crystal	symmetry	functional	result
Ag3CsGd2Se5	Cmcm, #63	r²SCAN+rVV10	E_form -1.31 eV per atom
CoFeHfTi	F-43m, #216	r²SCAN + SOC	spin magnetization 0.21 T
GaMnRhZn	F-43m, #216	DFT-r2SCAN	mean Bader basin volume V_Bader of Mn 11.6 Å3; mean Bader basin volume V_Bader of Rh 18.1 Å3; mean Bader basin volume V_Bader of Zn 11.9 Å3; mean Bader basin volume V_Bader of Ga 13.3 Å3
GeInO3	P-31m, #162	DFT-r2SCAN	number of electrons in occupied 4p states per Ge atom 1.3; barycentre of the filled part of the Ge 4p band referenced to the valence band edge E_v -4.01 eV; number of electrons in occupied 2p states per O atom 5.0; barycentre of the filled part of the O 2p band referenced to the valence band edge E_v -2.86 eV